Hf2SnS6 in #12, isolated sheet, 2L
functional: r2SCAN+D3(BJ)
CBM depth below vacuum: 5.52 eV

PtPb(11-20) in #194, slab thickness = 6.5 Å
functional: DFT-PBEsol
near-Fermi-level density of states (DOS, window half-width ≈ 0.4 eV): 0.518 states/eV per atom